Calculated properties

- Ba3Ge2O4 (space group R-3m): G0W0@r²SCAN (with r²SCAN's spin-orbit coupling added) calculated least direct gap by G0W0 with spin-orbit coupling 0.74 eV, calculated excess of the least direct gap over the band gap by G0W0 with spin-orbit coupling 0.00 eV
- Cs2KGdH6 (cesium potassium gadolinium hydride) (space group Fm-3m): HSE06 hybrid DFT calculated band gap 3.56 eV